First-principles data

ZrYSb (I4/mmm, No. 139) was studied in HSE12s, where its density of states within about 0.4 eV of the Fermi level equals 0.825 states/eV per atom.
TiZrO4 (I-4m2, No. 119) was studied in MACE-MPA-0 (machine-learned potential), where its volume equals 13.4 Å³ per atom.
Within DFT-PBEsol, HfZrNb2V4Ge4 (I4mm) is found to have a theoretical band gap of 0.00 eV.
Within SevenNet-l3i5 (machine-learned potential), TiNiC (P-62m) is found to have a bulk modulus of 192 GPa.
Within DFT-r2SCAN, Si2Ge3C (Imm2, No. 44) (+1% biaxial strain in (001), no Poisson relaxation) (remark: without LO-TO splitting) is found to have a top optical phonon of 638 cm⁻¹.
Within DFT-PBEsol, IrB2 (Pmmn, No. 59) (remark: without LO-TO splitting) is found to have a top optical phonon of 747 cm⁻¹.
Ga2PSb (Pmn21, No. 31) was studied in vdW-DF3-opt2, where its energy of formation equals -0.19 eV per atom.
PbS2 (Pnnm, No. 58) was studied in sX-LDA, where its theoretical band gap equals 0.69 eV.
Within DFT-PBEsol, CuAgO2 (Pmna, No. 53) is found to have an energy of formation of -0.37 eV per atom.
Ni2La2AsP (P-6m2, No. 187) was studied in DFT-r2SCAN, where its lattice constant a equals 4.083 Å, its lattice constant c equals 8.251 Å, its density equals 6.985 g/cm³ and its mean distance to the nearest neighbour equals 2.605 Å.
Within DFT (LDA), Ag2CuAsSe4 (I-4) is found to have a theoretical band gap of 0.00 eV.
Within rev-vdW-DF2, Sn3HfS4Se4 (P3m1, No. 156) (remark: doubtful) is found to have a hole mass (harmonic mean over directions) of 0.519 m_e.
ZnCs4Sb2 (R-3m, No. 166) was studied in DFT-HSE06, where its theoretical band gap equals 1.37 eV.
Within revPBE0+SOC, HfCa4Ba2O8 (I4/mmm, No. 139) is found to have a bulk modulus of 90 GPa.
NiIr4Si2 (R-3m, No. 166) ((0001) in-plane biaxial strain of +1.5%) was studied in DFT-r2SCAN, where its volume equals 13.8 Å³ per atom.
LuMgNS (P4/mmm, No. 123) was studied in LAK, where its energy of formation equals -1.55 eV per atom.
LaIr3Pt2 (P6/mmm) was studied in DFT-r2SCAN, where its theoretical band gap equals 0.00 eV.
Within DFT-HSE06, Sr2PbO4-type SnCd2O4 (+2.4% biaxial strain in (100), no Poisson relaxation) (remark: without LO-TO splitting) is found to have a top optical phonon of 603 cm⁻¹.
InCdLiSe3 (Cm, No. 8) was studied in DFT-PBEsol, where its mean electron mass equals 0.14 electron masses.
Zr3SSe5 (P3m1) (at 2 GPa) was studied in GFN1-xTB (tight binding) (remark: doubtful: it relaxed to a cell whose proportions differ from the given one's by over 8%), where its lowest optical phonon at the zone centre (negative if imaginary) equals 22.40 cm⁻¹.
Within HSEsol, Co4N (Pm-3m) is found to have a theoretical band gap of 0.00 eV.
Within SevenNet-0 (machine-learned potential), Ir7Fe (Fm-3m, No. 225) (remark: not the ground state) is found to have a shear modulus (Hill average) of 79.62 GPa, a Young's modulus (Hill average) of 222.3 GPa, an elastic constant C11 of 430.0 GPa, an elastic constant C12 of 320.2 GPa, an elastic constant C44 of 102.2 GPa and a Poisson's ratio (Hill average) of 0.396.
B2PSb (R3m, No. 160) ((11-20) in-plane biaxial strain of +4.5%) was studied in DFT-r2SCAN, where its lattice constant a equals 3.578 Å, its lattice constant c equals 17.85 Å, its density equals 4.517 g/cm³, its mean distance to the nearest neighbour equals 2.076 Å, its shortest distance from P to its first shell of neighbours equals 1.991 Å and its longest distance from P to its first shell of neighbours equals 2.209 Å.
Bi2SnMg (I-42d, No. 122) was studied in BEEF-vdW (remark: doubtful: it includes the strain energy of another functional's geometry), where its energy of formation equals 0.01 eV per atom.